Simulation summary

We ran PBEsol on FeCo₉Pd₂ (space group P3m1) and found that its formation energy from the elements is 0.08 eV per atom. When WZrTe4 (space group Cmm2) is calculated with r2SCAN+rVV10, the formation energy from the elements is -0.42 eV per atom. When NbMnRuGa (space group F-43m) is calculated with LDA, the formation energy from the elements is -0.29 eV per atom. When Zr₃Mo₃Ge₂Si (space group P-62m) is calculated with HSE06, the formation energy from the elements is -0.66 eV per atom. We ran MS-B86bl on ZrNbS₄ (space group P2/m) (remark: doubtful: it includes the strain energy of another functional's geometry) and found that its formation energy from the elements is -1.17 eV per atom. We ran PBEsol on Pd₃Al (space group I4/mmm) and found that its formation energy from the elements is -0.62 eV per atom. We ran r2SCAN on SrHgF₄ (space group Cmcm) and found that its formation energy from the elements is -2.78 eV per atom. We ran r2SCAN on VHf₂NbO₈ (space group Cmm2) and found that its formation energy from the elements is -3.35 eV per atom. When PtCuAsO (space group P4/nmm) is calculated with PBEsol, the formation energy from the elements is -0.33 eV per atom. When C2H6Cl2STe (space group P21) is calculated with r2SCAN+D3(BJ), the formation energy from the elements is -0.33 eV per atom. We ran HSE06 on Ba₃As₂Sb (space group P-62m) (remark: doubtful: it includes the strain energy of another functional's geometry) and found that its formation energy from the elements is -1.21 eV per atom. We ran MACE-MPA-0+D3(BJ) (machine-learned potential) on Bi₄Sn₃O₁₂ (space group I4/mmm) and found that its formation energy from the elements is -1.57 eV per atom.